Computed values

## C13H9N7O8S2Zn [#15]
r2SCAN+rVV10 results
nearest neighbours (N–H): 1.02 Å
nearest neighbours (C–H): 1.07 Å
nearest neighbours (C–O): 1.23 Å
nearest neighbours (O–N): 1.23 Å
nearest neighbours (C–N): 1.33 Å
nearest neighbours (C–S): 1.72 Å

## ScTi5Fe6 [Immm]
DFT-r2SCAN results
nearest neighbours (Ti–Fe): 2.50 Å
nearest neighbours (Sc–Fe): 2.60 Å

## CaPdAgAu [I-4m2]
DFT-r2SCAN results
nearest neighbours (Ca–Au): 2.97 Å
nearest neighbours (Ca–Pd): 2.97 Å
nearest neighbours (Pd–Ag): 2.97 Å

## Ca1 Ir1 Pt1 [#74]
DFT-r2SCAN results
nearest neighbours (Ir–Ir): 2.63 Å
nearest neighbours (Ir–Pt): 2.69 Å
nearest neighbours (Ca–Pt): 3.10 Å

## Li1 Mn4 N4 [#87]
DFT-r2SCAN results
nearest neighbours (Mn–N): 1.91 Å
nearest neighbours (Li–N): 2.54 Å

## CaU2Si2O10(OH)2·5H2O [P21]
DFT-r2SCAN results
nearest neighbours (H–O): 0.97 Å
nearest neighbours (Si–O): 1.61 Å
nearest neighbours (U–O): 1.82 Å
nearest neighbours (Ca–O): 2.37 Å

## La3 Rh4 Si2 [#12]
DFT-r2SCAN results
nearest neighbours (Rh–Si): 2.35 Å
nearest neighbours (La–Rh): 2.98 Å

## Au4 In1 Pd3 [#71]
DFT-r2SCAN results
nearest neighbours (Pd–In): 2.81 Å
nearest neighbours (Au–Au): 2.83 Å
nearest neighbours (Pd–Au): 2.83 Å